Simulation summary

[r2SCAN] MgHg2S3 (Cmc21): unit cell dimension a = 12.37 angstrom, lattice constant b = 7.148 angstrom, cell length c = 6.752 angstrom, volumetric mass density = 5.805 g cm⁻³, average distance from each atom to its closest neighbor = 2.485 angstrom, mean bond length at the Mg site for 4-fold coordination = 2.445 angstrom
[HSE06] SrCa5S6 (C2/m): V/N = 24 Å³ per atom
[r2SCAN] Ge3RuSr (P6_3/mmc): V/N = 19 Å³ per atom
[PBEsol] O3SSr (P2_1/m), (010) surface plane, 7.9 Å thick film: theoretical lowest direct bandgap = 3.987 eV